According to r²SCAN shifted to the HSE06 gap, cubic Rb2LaNpO6 (space group Fm-3m) has an onset of direct absorption at 10 per μm of 4.29 eV, a direct absorption at 589 nm of 0.00 per μm and an efficiency of an ideal solar cell 0.5 μm thick by direct absorption of 0.2 %.

At the r²SCAN+rVV10 shifted to the HSE06 gap level, Na3AsSe3 (space group P213) shows an onset of direct absorption at 10 per μm of 2.90 eV, a direct absorption at 589 nm of 0.00 per μm and an efficiency of an ideal solar cell 0.5 μm thick by direct absorption of 5.9 %.

At the r²SCAN shifted to the HSE06 gap level, Ra2EuNbO6 (space group Fm-3m) shows an onset of direct absorption at 10 per μm of 3.71 eV, a direct absorption at 589 nm of 0.00 per μm and an efficiency of an ideal solar cell 0.5 μm thick by direct absorption of 0.5 %.

At the r²SCAN shifted to the HSE06 gap level, orthorhombic Sr2MgRhO5 (space group Cmc2_1) shows an onset of direct absorption at 10 per μm of 1.63 eV and an efficiency of an ideal solar cell 0.5 μm thick by direct absorption of 27.3 %.

At the r²SCAN shifted to the HSE06 gap level, cubic UO3 (space group Pm-3m) shows an onset of direct absorption at 10 per μm of 4.09 eV, a direct absorption at 589 nm of 0.00 per μm and an efficiency of an ideal solar cell 0.5 μm thick by direct absorption of 0.0 %.

At the r²SCAN+rVV10 shifted to the HSE06 gap level, fluorite-type BaCl2 shows an onset of direct absorption at 10 per μm of 7.52 eV, a direct absorption at 589 nm of 0.00 per μm and an efficiency of an ideal solar cell 0.5 μm thick by direct absorption of 0.0 %.

According to r²SCAN shifted to the HSE06 gap, Na4MnNp3N8 (space group P-1) has an onset of direct absorption at 10 per μm of 1.56 eV and an efficiency of an ideal solar cell 0.5 μm thick by direct absorption of 31.3 %.

At the r²SCAN+rVV10 shifted to the HSE06 gap level, C28H24N2O4S4 (space group P-1) shows an onset of direct absorption at 10 per μm of 1.94 eV and an efficiency of an ideal solar cell 0.5 μm thick by direct absorption of 16.3 %.

At the r²SCAN+rVV10 shifted to the HSE06 gap level, Rb2NaDyCl6 (space group Fm-3m) shows an onset of direct absorption at 10 per μm of 6.82 eV, a direct absorption at 589 nm of 0.00 per μm and an efficiency of an ideal solar cell 0.5 μm thick by direct absorption of 0.0 %.

According to r²SCAN shifted to the HSE06 gap, LaOF (space group F-43m) has an onset of direct absorption at 10 per μm of 6.73 eV, a direct absorption at 589 nm of 0.00 per μm and an efficiency of an ideal solar cell 0.5 μm thick by direct absorption of 0.0 %.

According to r²SCAN shifted to the HSE06 gap with spin–orbit coupling, triclinic K2AtBr5 (space group P-1) has an onset of direct absorption at 10 per μm of 2.01 eV and an efficiency of an ideal solar cell 0.5 μm thick by direct absorption of 18.8 %.

At the r²SCAN+rVV10 shifted to the HSE06 gap level, cubic Rb6CdBr8 (space group Fm-3m) shows an onset of direct absorption at 10 per μm of 5.32 eV, a direct absorption at 589 nm of 0.00 per μm and an efficiency of an ideal solar cell 0.5 μm thick by direct absorption of 0.0 %.

According to r²SCAN+U shifted to the HSE06 gap, rhombohedral Li6CoBr6Cl2 (space group R-3m) has an onset of direct absorption at 10 per μm of 4.98 eV, a direct absorption at 589 nm of 0.00 per μm and an efficiency of an ideal solar cell 0.5 μm thick by direct absorption of 0.0 %.

According to r²SCAN shifted to the HSE06 gap with spin–orbit coupling, pyrochlore Bi2Sn2O7 (space group Fd-3m) has an onset of direct absorption at 10 per μm of 4.11 eV, a direct absorption at 589 nm of 0.00 per μm and an efficiency of an ideal solar cell 0.5 μm thick by direct absorption of 0.4 %.

According to r²SCAN shifted to the HSE06 gap, tetragonal Rb4NaCu3F12 (space group I4/mmm) has an onset of direct absorption at 10 per μm of 1.64 eV, a direct absorption at 589 nm of 39 per μm and an efficiency of an ideal solar cell 0.5 μm thick by direct absorption of 30.2 %.

According to r²SCAN+U+rVV10 shifted to the HSE06 gap, cubic Rb6MnCl8 (space group Fm-3m) has an onset of direct absorption at 10 per μm of 6.79 eV, a direct absorption at 589 nm of 0.00 per μm and an efficiency of an ideal solar cell 0.5 μm thick by direct absorption of 0.0 %.